First-principles data

Compound  Space group  Case  Functional  Result
BaIrGe  P213  (001) surface, 6.7 Å film  DFT-r2SCAN  surface energy 0.81 J/m²
SrRuP  P4/nmm  -  optB88-vdW  density of states within about 0.4 eV of the Fermi level 0.553 states/eV per atom
In3GaN4  R-3m  (11-20) surface, 6.4 Å film  DFT-PBEsol  calculated band gap 0.00 eV
wurtzite-derived Mg2PN3  -  Mn_P defect, site fraction 1/6  HLE16  net spin moment of the cell 2.001 μB; largest spin moment on one atom 2.444 μB
Al3 Sc3 Si2 Zn1  P-62m  (10-10) surface, film thickness 17.4 Å  DFT-r2SCAN  density of states within about 0.2 eV of the Fermi level 0.427 states/eV per atom
Nb2 Ni1  I4/mcm  (1 0 0) surface, film thickness 12.3 Å  r2SCAN+rVV10  work function 3.67 eV
Cu1 S2 Y1  P3m1  (11-20) surface, film thickness 7.7 Å  DFT-r2SCAN  mean distance to the nearest neighbour 2.354 Å; distance between the film's outermost nuclei 6.270 Å; shortest distance between two atoms 2.228 Å
Mo1 Nb1 Ti1 Zn1  P4mm  (1 1 0) surface, film thickness 9.2 Å  DFT-r2SCAN  work function 4.59 eV